Simulation summary

[B2GP-PLYP-D3(BJ)//ωB97X-D3(BJ)] dissociative ionization of gaseous TaCl3(OH) into TaCl2(OH) + Cl⁺ + 2 e⁻ by electron impact (remark: not checked against measurements; a ground state's spin is unsure): 0 K thermochemical threshold energy = 17.20 eV